Simulation summary

Calculations on Sn$_2$TiSe$_4$Te$_2$ (C2/m) (pressurized to 6 GPa) with HSE06+D3(BJ) yield a volume per atom of 22.6 A^3/atom.
Calculations on Ca4Mg4SnGe3 (I4mm) with MACE-MPA-0 (machine-learned potential) yield a modulus of rigidity (Hill average) of 29.35 GPa, a Hill-averaged Young's modulus of 71.93 GPa, a largest normal-mode wavenumber at the simulation cell's Brillouin-zone center of 279.1 cm^-1, an energy of mixing ΔE$_{mix}$ (reference states: CaMgSn and CaMgGe, both in space group P4/nmm) of 10.62 meV/atom, an isotropic Poisson ratio (VRH) of 0.225 and a polycrystalline longitudinal sound velocity of 4.986 km/s.
Calculations on BaPtAuIn (R3m) with SevenNet-l3i5 (machine-learned potential) (remark: without LO-TO splitting) yield a top zone-centre optical mode of 142 cm^-1.
Calculations on ordered Si$_{0.75}$Ge$_{0.25}$SSe (P1) with HSE06 yield a theoretical density of 3.300 g/cc, a mean nearest-neighbor separation of 2.192 angstrom, a lattice constant a of 6.090 angstrom, a cell parameter along the b axis of 6.093 angstrom, a cell length c of 8.185 angstrom and a mean interatomic distance between germanium and its 4 nearest neighbouring atoms of 2.302 angstrom.